{"compound": "K2LiI2Br", "space_group": "Immm", "method": "GGA-PBEsol", "remark": "without LO-TO splitting", "highest zone-center phonon [cm⁻¹]": 219}
{"compound": "Cr2Ir", "space_group": "Cmcm", "system": "+1.12% shear strain between [100] and [010]", "method": "HISS", "remark": "doubtful: the cell isn't fully relaxed", "density of states within about 0.2 eV of the Fermi level [states/eV per atom]": 0.465, "energy relative to the unstrained cell [meV/atom]": 0.090, "shear stress [GPa]": 1.531}